| formula | symmetry | system | method | remark | result |
|---|---|---|---|---|---|
| SiHCl$_3$(ads) on CoSi$_2$(111) (Si-term., 3.6 CO/nm² preadsorbed) | - | surface cell area 1.12 nm² | optB88-vdW//rev-vdW-DF2 | the same calculation in rev-vdW-DF2 missed its lab check on clean surfaces | adsorption energy (negative if bound) -0.62 eV; change in adsorption energy from the clean surface (positive if weaker) -0.12 eV |
| indium zinc oxide (amorphous, 2 In per 1 Zn) | - | O atom (bonded to 1 In and 3 Zn; 3.43 Å from the defect) at an O vacancy (charge +2; the missing O was bonded to 4 In; nearest metals In at 2.4 Å, In at 2.5 Å, In at 2.5 Å, In at 2.7 Å and Zn at 3.5 Å) | HSE06 on r2SCAN geometries | such values missed their lab check; a learned potential made the glass; the sign means little, as η is near 1 | quadrupole coupling C_Q of ¹⁷O -1.59 MHz |
| V$_2$N | P$\bar{3}$1m, #162 | vacancy-mediated calcium diffusion, substitutional on the V site, paired with a V vacancy, chemical potentials limited by the elemental phases or spontaneous vacancy formation, competing compounds neglected | PBEsol on r2SCAN geometries | the same calculation in r2SCAN missed its lab check; diffusion in real samples may be far faster | activation energy of diffusion with equilibrium vacancies (V-rich) 5.23 eV; activation energy of diffusion with equilibrium vacancies (N-rich) 3.55 eV |
| 3C-SiC | - | diffusion of the P$_\text{Si}$-Vac$_\text{Si}$ complex, path: the lowest for long-range travel, charge 0 | PBEsol | a rival form or path lies close; not checked against measurements | migration volume (positive if pressure raises the barrier) 8.9 Å³; slope of the migration barrier with tensile biaxial strain in the (001) plane (minimum over orientations) -260 meV/%; slope of the migration barrier with tensile biaxial strain in the (001) plane (maximum over orientations) 43 meV/%; slope of the migration barrier with tensile strain under uniaxial stress along [110] (minimum over orientations) -138 meV/%; slope of the migration barrier with tensile strain under uniaxial stress along [110] (maximum over orientations) 94 meV/% |